compound; space group; method; result
Zr2Ta; C2/m; r2SCAN; "per-atom electron population of the occupied Zr(4d) states 3.1; occupied Zr 4d band center relative to the Fermi level -1.51 eV; per-atom electron population of the occupied Ta(5d) states 4.0; occupied Ta 5d band center relative to the Fermi level -1.66 eV"
Ag3Al4Ba2Ga; No. 115; r2SCAN; "per-atom electron population of the occupied Ga(4p) states 2.5; occupied Ga 4p band center relative to the Fermi level -2.81 eV; per-atom electron population of the occupied Al(3p) states 2.5; occupied Al 3p band center relative to the Fermi level -2.33 eV"
Al3CuHf2; No. 194; r2SCAN; "per-atom electron population of the occupied Hf(5d) states 3.2; occupied Hf 5d band center relative to the Fermi level -1.85 eV; per-atom electron population of the occupied Cu(3d) states 9.7; occupied Cu 3d band center relative to the Fermi level -3.66 eV; per-atom electron population of the occupied Al(3p) states 2.4; occupied Al 3p band center relative to the Fermi level -3.54 eV"
Nb14SnTa; No. 123; r2SCAN; "per-atom electron population of the occupied Sn(5p) states 2.9; occupied Sn 5p band center relative to the Fermi level -3.35 eV"
NiCoTe4; C2/m; r2SCAN+rVV10; "per-atom electron population of the occupied Ni(3d) states 8.8; occupied Ni 3d band center relative to the Fermi level -2.58 eV; per-atom electron population of the occupied Co(3d) states 8.0; occupied Co 3d band center relative to the Fermi level -1.75 eV; per-atom electron population of the occupied Te(5s) states 1.9; occupied Te 5s band center relative to the Fermi level -11.69 eV"
La9Ni5O19; No. 42; r2SCAN+U; "per-atom electron population of the occupied La(5d) states 1.2; centroid of the occupied La 5d PDOS (E_VBM = 0) -3.12 eV; per-atom electron population of the occupied La(4f) states 0.2; centroid of the occupied La 4f PDOS (E_VBM = 0) -2.27 eV; per-atom electron population of the occupied Ni(3d) states 8.2; centroid of the occupied Ni 3d PDOS (E_VBM = 0) -3.17 eV"
C18H14ClNO4; No. 2; r2SCAN+rVV10; "per-atom electron population of the occupied C(2p) states 2.7; centroid of the occupied C 2p PDOS (E_VBM = 0) -4.98 eV; per-atom electron population of the occupied H(1s) states 0.7; centroid of the occupied H 1s PDOS (E_VBM = 0) -5.66 eV; per-atom electron population of the occupied O(2p) states 4.5; centroid of the occupied O 2p PDOS (E_VBM = 0) -4.19 eV"
GaLa2Rh; No. 11; r2SCAN; "per-atom electron population of the occupied La(5d) states 2.1; occupied La 5d band center relative to the Fermi level -1.86 eV; per-atom electron population of the occupied La(4f) states 0.2; occupied La 4f band center relative to the Fermi level -1.64 eV; per-atom electron population of the occupied Rh(4d) states 8.3; occupied Rh 4d band center relative to the Fermi level -2.55 eV"
InMnRh2; No. 123; r2SCAN; "per-atom electron population of the occupied In(5p) states 2.1; occupied In 5p band center relative to the Fermi level -3.70 eV"
La2O6U; No. 71; r2SCAN; "per-atom electron population of the occupied U(5f) states 2.4; centroid of the occupied U 5f PDOS (E_VBM = 0) -1.61 eV; per-atom electron population of the occupied O(2p) states 4.6; centroid of the occupied O 2p PDOS (E_VBM = 0) -1.80 eV"
Mn3CrTe4; P-3m1; r2SCAN; "per-atom electron population of the occupied Te(5p) states 4.9; occupied Te 5p band center relative to the Fermi level -3.48 eV"
Ga2PPd8; No. 123; r2SCAN; "per-atom electron population of the occupied Pd(4d) states 9.3; occupied Pd 4d band center relative to the Fermi level -2.90 eV; per-atom electron population of the occupied Ga(4s) states 1.2; occupied Ga 4s band center relative to the Fermi level -6.51 eV; per-atom electron population of the occupied Ga(4p) states 2.0; occupied Ga 4p band center relative to the Fermi level -3.79 eV"